We ran r²SCAN on Tc on Hf's site in monoclinic HfO2 in P21/c (charge +3) and found that its mean Bader charge on 2 O atoms at 1.8 Å from the defect centre is -0.96 e, its mean Bader charge on 2 O atoms at 1.9 Å from the defect centre is -1.08 e, its net Bader charge of one oxygen atom located 2.0 Å from the centre of the defect is -1.12 e, its net Bader charge of one oxygen atom located 2.2 Å from the centre of the defect is -1.22 e, its net Bader charge of one oxygen atom located 2.3 Å from the centre of the defect is -1.26 e and its mean Bader charge on 2 Hf atoms at 3.4 Å from the defect centre is 2.66 e.